Simulation summary

Calculations on a titanium interstitial (Tiᵢ) in ordered AlSb₀.₇₅As₀.₂₅ (space group No. 215) (alloy with an ordered atomic arrangement) with HSE06 (remark: a lower state may be missing; a further charge may be stable; this method missed its lab check) yield a highest stable charge of 2 e and a lowest stable charge of 0.00 e.
Calculations on a C atom (in C7H6O; bonded to H and 2 C; one of 5 alike) of reacted benzaldehyde (turned into C8H9O (with CH3 from the slab, on Si)) on a-SiO₂ capped with 2.1 trimethylsiloxy and 2.1 OH groups per nm² (at a coverage of 0.69/nm²) with r²SCAN ΔSCF on r²SCAN+rVV10 geometries (remark: not checked against measurements; one small patch, and a learned potential made the glass; the surface is metastable, as it has a lower form; other products may be lower) yield a core-level C 1s binding-energy shift (relative to C bonded to H and 2 C in gaseous benzaldehyde, a mean over 5 such atoms) of -1.48 eV, an initial-state part of the C 1s shift (relative to C bonded to H and 2 C in gaseous benzaldehyde, a mean over 5 such atoms) of -0.79 eV and a final-state (screening) part of the C 1s shift (relative to C bonded to H and 2 C in gaseous benzaldehyde, a mean over 5 such atoms) of -0.69 eV.